[r²SCAN+rVV10] P21/c HfO2 with 6.25% of the cations replaced by Si, coherent with the (001) plane of the polar phase at -1% biaxial strain, in its own most stable orientation, one SQS supercell (Hf30Si2O64) (remark: the monoclinic phase is strongly distorted): mean Bader charge on Si atoms = 3.30 e, mean Bader charge on Hf atoms = 2.72 e, mean Bader charge on O atoms = -1.38 e
[TASK on r²SCAN geometries] Si-doped GaAs (F-43m, 8.1×10²⁰ cm⁻³, 3.7% of As sites substituted), regularly spaced neutral dopants, constrained to the pristine r2SCAN cell, no SO coupling (remark: the same calculation in HSE06 missed its lab check): calculated carrier-induced bandgap shift at matched hole density (undoped host, uniform neutralising background) = 0.009 eV, upward shift of the absorption onset energy (pristine host, same hole density, uniform neutralising background) = 0.473 eV, Drude effective mass of the pure host with as many valence-band holes on a homogeneous negative background = 0.406 mₑ, bare plasma frequency ωp of the pristine host at equal hole density in a uniform neutralising background = 1.66 eV